Calculated properties

zinc-blende ZnS in F-43m, no. 216
functional: HSE06@PBE
theoretical band-gap energy: 3.1 eV
observed: band gap 3.6 eV (sphalerite, at Γ)

In₂O₃ in P-3m1, no. 164
functional: PBE0
theoretical band-gap energy: 2.7 eV
observed: In2O3 (bixbyite, Ia-3): band gap 2.9 eV (direct)

NbTiZrN₃ in Imm2, no. 44, +0.8% biaxial strain in the (001) plane
functional: DFT-PBEsol
theoretical band-gap energy: 0.0 eV

In₃GaMg₂O₈ in R-3m, no. 166
functional: HSE06@PBE
theoretical band-gap energy: 3.5 eV